Calculated properties

the reaction O2* → 2 O* on Ru(0001) precovered with 5.9 CH3 per nm², 1.02 nm² cell / harmonic transition-state theory on r2SCAN+rVV10//rev-vdW-DF2 (remark: the same calculation in rev-vdW-DF2 missed its lab check on clean surfaces' barriers; an adsorbed state may be short-lived) / log10 of the forward rate constant in s⁻¹ (200 °C): 12.0 / log10 of the forward rate constant in s⁻¹ (300 °C): 12.2 / log10 of the forward rate constant in s⁻¹ (400 °C): 12.3
Al3 Hf1 (space group I4/mmm), isolated 3.05 nm thick (112) slab, Al3Ti-type (D0₂₂), 13 atomic layers, at 300 K, current direction [11-1] / RPBE on rescaled r2SCAN geometries (remark: not checked against measurements) / ballistic conductance per width: 13.1 G₀/nm / ballistic conductance per cross-sectional area: 0.327 ×10¹⁵ S/m² / ratio to the bulk's ballistic conductance per area: 0.691 / ratio to the bulk's conductivity (at the same constant relaxation time): 0.472
a-Ga-Zn-O (cation ratio Ga:Zn = 5:1), O atom (bonded to 3 Ga and 1 Zn at 1.89 to 2.41 Å), quenched structure 3, no defects / HSE06 on r2SCAN geometries (remark: such values missed their lab check; a learned potential made the glass) / quadrupole coupling C_Q of ¹⁷O: 3.31 MHz
the gas-phase dissociation BBr3(NHMe2) → BBr2(NHMe2) + Br / B2GP-PLYP-D3(BJ)//ωB97X-D3(BJ) (remark: not checked against measurements) / bond dissociation energy at 0 K: 4.10 eV
vanadium on Mo's site in free-standing monolayer MoSi2N4 / rev-vdW-DF2 (remark: not checked against measurements) / formation energy when neutral (from bcc V and bcc Mo): -0.01 eV
cubic Y2O3 (space group Ia-3), N–Al complex (N_O–Al_Y), charge 0, spin 1/2, on the Y site with 6 O at a mean 2.28 Å, about C1 symmetry, nucleus: Y with 5 O at 2.23 to 2.34 Å and 1 N at 2.46 Å, 2.46 Å from the atom with the most spin / PBEsol on HSE06 geometries (remark: the isotropic part lacks core polarization) / isotropic ⁸⁹Y hyperfine coupling a: 5.65 MHz / axial ⁸⁹Y hyperfine coupling b (A∥ = a + 2b): -0.19 MHz
amorphous Ga-Zn oxide (Ga:Zn = 1:1), O atom (bonded to 3 Ga; 2.95 Å from the defect) at an O vacancy (charge +2; the missing O was bonded to 2 Ga and 1 Zn; nearest metals Ga at 1.9 Å, Zn at 2.0 Å, Ga at 2.7 Å, Ga at 3.3 Å and Zn at 3.4 Å) / r2SCAN (remark: such values missed their lab check; a learned potential made the glass) / quadrupole coupling C_Q of ¹⁷O: 5.95 MHz / field-gradient asymmetry η: 0.49
hydroxylated α-cristobalite SiO2(101) (single silanols, 4.9 OH/nm²), band of the Si-O stretch of OH bonded to Si (mixed with the motion of the slab's own bonds; 3 modes per cell) at the reacting site before the step Hf-O-H* + ZnEt2 → Hf-O-ZnEt* + C2H6 (earlier: HfCl4 binds at O-H and loses Cl as HCl, then H2O replaces the grafted group's Cl with OH, releasing HCl (three times)), 1.6 nm² per periodic cell / PBEsol (remark: such values missed their lab check in r2SCAN+rVV10) / harmonic wavenumber (intensity-weighted mean): 944 cm-1
Ag at the Rh(111)/TiN(111) coincidence interface with Ti-terminated TiN, Γ = 1/1.00 atoms/nm², 16:13 interface supercell, twisted by 13.9°, TiN lattice strained -0.4% and -0.4% / PBEsol (remark: the same calculation in r2SCAN missed its lab check; an idealized interface, with no sites tried inside the TiN; the conductor would break within itself first) / Rice-Wang change in the work of separation per solute atom (negative if embrittling) (solute on the Rh fracture surface): -0.83 eV
near-interface Ge dangling bond with two O and one Ge back-bonds at GeO2 on Ge(001) (model 2), 1.1 Å into the amorphous GeO2 from interface 1, total charge 0, reaction: Ge-H + H2O → Ge-OH + H2 / RPBE (remark: one path at one site in one model; an end point may not be fully relaxed; not checked against measurements) / energy of the initial state relative to the neutral passivated site alone and H2O in the gas: 0.55 eV / energy of the transition state relative to the neutral passivated site alone and H2O in the gas: 2.20 eV / energy of the final state relative to the neutral passivated site alone and H2O in the gas: 0.95 eV
the aqueous cleavage of the Si-Si bond of Si(OH)3-Si(SiH3)3 (a cluster model of silicon) by HF2⁻, 3 further explicit waters, etchant at 1 mol/L, associative path / ωB97M-V/SMD//B3LYP-D4 (remark: this method missed its lab check) / Gibbs energy of the product complex relative to the separated reactants (25 °C): -97.1 kJ/mol
otherwise adsorbate-free GaAs(110) surface, reaction Cl* + H* → HCl(g) (recombinative desorption) at two bonded surface atoms (Ga-Cl and As-H), in-plane supercell area 1.35 nm² / transition-state theory on r2SCAN+rVV10 (remark: this method missed its lab check on barriers) / log10 of the rate constant of crossing the barrier in s⁻¹ (400 °C): 3.4 / log10 of the rate constant of crossing the barrier in s⁻¹ (550 °C): 5.2 / log10 of the rate constant of crossing the barrier in s⁻¹ (700 °C): 6.4
initially bare (110)-oriented rutile SnO2 after a surface uptake of 3.1 × 10¹⁴ HF/cm², 1.29 nm² slab cell / r2SCAN+rVV10 (remark: from a provisional projection; sensitive to the slab's thickness) / mean F-Sn ICOHP (added F bonded to 1 Sn): -5.26 eV / mean F-Sn bond order ICOBI (added F bonded to 1 Sn): 0.50
H-terminated Ge(110) (one H per surface Ge atom), etch step (*Ge)(*GeH)GeF2 + HF(g) + HF(g) → (*Ge)GeF3 + *GeH2 + HF(g) (HF breaking the Ge-Ge chain bond, with a second HF as the proton's relay; once the site has reacted with 1 HF), A_cell = 1.36 nm² / HSE06-D3(BJ)//r2SCAN+rVV10 (remark: its k-points omit Γ, so the gap may be too wide) / calculated gap of the thin slab with its surface states (before the step): 2.40 eV / highest occupied level of the slab (before the step, relative to vacuum): -5.41 eV / lowest unoccupied level of the slab (before the step, relative to vacuum): -3.01 eV / calculated gap of the thin slab with its surface states (at the transition state): 1.39 eV / calculated gap of the thin slab with its surface states (after the step, with any gaseous product gone): 2.16 eV / highest occupied level of the slab (after the step, with any gaseous product gone, relative to vacuum): -5.67 eV
zinc-blende SiC, B–B complex (B_Si–B_C), 3C polytype, charge -1, spin 1/2, about C3v symmetry, nucleus: Si with 4 C at 1.88 to 1.89 Å, 4.79 Å from the atom with the most spin, mean of 3 alike / HSE06 (remark: the isotropic part lacks core polarization) / isotropic ²⁹Si hyperfine coupling a: -1.29 MHz / axial ²⁹Si hyperfine coupling b (A∥ = a + 2b): -0.57 MHz
*Al(CH3)3 + *Ti(CH3)Cl3 → *Al(CH3)3Cl + *Ti(CH3)Cl2 on Al-terminated Al3Ti(110) / optB88-vdW//rev-vdW-DF2 (remark: the same calculation in rev-vdW-DF2 missed its lab check; the program warned about an electronic state; only an estimate, as no saddle converged; further bonds break past the saddle) / activation barrier from the separately adsorbed reactants: 1.33 eV